Simulation summary

Q: What does r2SCAN+rVV10 give for B3-type AlN with cation-site occupancies of 4.17% Zn and 4.17% Si (0 GPa, Al$_{44}$Zn$_{2}$Si$_{2}$N$_{48}$ quasirandom supercell, single configuration) (remark: not checked against measurements)?
A: The ΔE relative to wurtzite is 49.9 meV per formula unit.

Task: estimate the a mean-field microkinetic model on RPBE//rev-vdW-DF2 (worse than guessing on published processes) result for Rh thermal ALD process [RhCl(CO)$_{2}$]2/O$_{2}$/H$_{2}$ on Rh(111) (doses: 10 Pa for 2 s then 100 Pa for 10 s then 100 Pa for 10 s, with 5 s purges) (remark: this model missed its lab check; the model has no sink for the precursor's carbon, so any that stays limits growth; no sign that the precursor is stable).
Answer: atomic layer deposition window, upper temperature (scanned 50–400 °C) 175 °C

Q: What does DFT-PBEsol give for monoclinic (P21/c) ZrO$_{2}$ with Gd on 6.25% and Sc on 6.25% of cation sites and compensating vacancies on 3.12% of O sites (0 GPa, Zr$_{28}$Gd$_{2}$Sc$_{2}$O$_{62}$ quasirandom supercell, single configuration)?
A: The one third of the trace of the static dielectric tensor at fixed strain is 20.1, the smallest principal component of the clamped static dielectric tensor is 17.4, the intermediate principal value of the clamped static dielectric tensor is 20.6 and the largest principal low-frequency dielectric constant, clamped (fixed strain) is 22.4.

Task: estimate the B2GP-PLYP-D3(BJ)//ωB97X-D3(BJ) result for the dissociation of gaseous MgCl(OH) into MgCl and OH (remark: not checked against measurements).
Answer: bond cleavage energy at 0 K 4.58 eV

Task: estimate the rev-vdW-DF2 result for BH adsorbed on Mo(110) already carrying 23.2 B adatoms per square nanometre (surface cell area 1.12 nm²).
Answer: sum of net atomic Bader charges over the adsorbate 0.36 e, ΔWF on adsorption -0.20 eV and highest-frequency harmonic mode of the adsorbate 2551 cm⁻¹

Q: What does ωB97X-D3(BJ) give for gaseous TaCl4(OCH2CF3) (name: tetrachloro(2,2,2-trifluoroethoxo)tantalum)?
A: The largest Cl–Ta–O bond angle is 172 degrees.

Q: What does one-shot HSE06 on r2SCAN+rVV10 orbitals and geometries give for a substrate-free cubic CeO$_{2}$ film (Fm-3m fluorite phase, (110) orientation, 8 cation layers) (6 H$_{2}$O(ads) per side per cell, cell area 42 Å²) (remark: this method missed its lab check; some molecules are loosely bound and turn easily; sensitive to the arrangement of H; the k-mesh can miss a band edge)?
A: The ionization energy from the bulk VBM averaged over both surfaces is 7.58 eV.

Q: What does DFT-HSE06 give for Cl_O in amorphous In-Ga-Zn-O (In:Ga:Zn = 2:2:1) (on O site, pre-defect bond distances 1.91 Å to Zn and 2.14/2.18/2.25 Å to In) (remark: a learned potential made the glass; not checked against measurements; one site in one model)?
A: The (+/-) level's depth below the conduction band minimum is -0.74 eV.

Task: estimate the ωB97M-V//ωB97X-D3(BJ) result for the gas-phase dipolar dissociation e⁻ + BeI → Be⁺ + I⁻ + e⁻ (remark: not checked against measurements).
Answer: thermodynamic threshold energy at 0 K 8.23 eV

Task: estimate the optB88-vdW//rev-vdW-DF2 result for the reaction Ru(acac)(CO)2* → Ru(acac)(CO)* + CO* on Ru/Si-terminated CsCl-type RuSi(110) (acac: acetylacetonate) (remark: this method puts whole depositions too far uphill).
Answer: ΔE$_{rxn}$ (species adsorbed separately) -0.09 eV

Q: What does PBEsol (partly with r2SCAN force constants) + T-matrix and Boltzmann transport give for a H$_\text{i}$ center in zinc-blende Ge$_{0.5}$Si$_{0.5}$ (ordered structure, +1 charge state, defect concentration 1×10²⁰ cm⁻³, 300 K, RTA, electron-phonon scattering neglected) (remark: the same calculation in r2SCAN missed its lab check on dopants that give free carriers; the real, disordered material conducts heat much less well; rough, as an atom is too loosely held to be harmonic)?
A: The phonon frequency at 50% cumulative lattice thermal conductivity is 1.6 THz and the MFP below which phonons contribute 50% of the lattice thermal conductivity is 810 nm.

Q: What does PBE0-D3(BJ)//ωB97X-D3(BJ) give for gaseous YCl2I (name: dichloroiodoyttrium) (remark: not checked against measurements)?
A: The vertical ionization energy is 9.82 eV, the IP_ad is 9.38 eV and the AEA is 1.65 eV.